Calculated properties

Compound & Method & Remark & Smallest bond length between Si of the adsorbate and W of the surface [Å] & Smallest bond length between H of the adsorbate and W of the surface [Å] & Smallest bond length between Br of the adsorbate and W of the surface [Å] & Longest intra-adsorbate Br-Si bond length [Å] & Si–H bond length in the adsorbate [Å] \\
\hline
adsorbed SiHBr₂ on W(110) & rev-vdW-DF2 & some starts fell apart, so it may be short-lived & 2.45 & 1.86 & 2.69 & 2.47 & 1.68 \\